{"formula": "Ti3Sn2O10", "sg": "Cmm2", "case": "holes", "xc": "HSE06 + spin-orbit coupling", "thermopower at 600 K for a doping level of 1e+18 cm⁻³ [uV/K]": 651, "thermopower at 600 K for a doping level of 1e+19 cm⁻³ [uV/K]": 453, "thermopower at 600 K for a doping level of 1e+20 cm⁻³ [uV/K]": 259, "thermopower at 600 K for a doping level of 1e+21 cm⁻³ [uV/K]": 96}
{"formula": "BaCrP2O7", "sg": "P-1", "case": "at 600 K", "xc": "r²SCAN+U", "frequency below which phonons contribute 50% of κL in 100 nm grains [1/cm]": 63, "frequency below which phonons contribute 90% of κL in 100 nm grains [1/cm]": 584}
{"formula": "Cr2VSe4", "sg": "C2/m", "case": "at 600 K", "xc": "r2SCAN meta-GGA", "phonon frequency below which 50% of the heat is carried [1/cm]": 66, "phonon frequency below which 90% of the heat is carried [1/cm]": 136}
{"formula": "Sr2SiO4", "sg": "No. 70", "case": "free carriers (electrons)", "xc": "HSE06 + spin-orbit coupling", "thermopower at 900 K for a doping level of 1e+18 cm⁻³ [uV/K]": -529, "thermopower at 900 K for a doping level of 1e+19 cm⁻³ [uV/K]": -332, "thermopower at 900 K for a doping level of 1e+20 cm⁻³ [uV/K]": -151}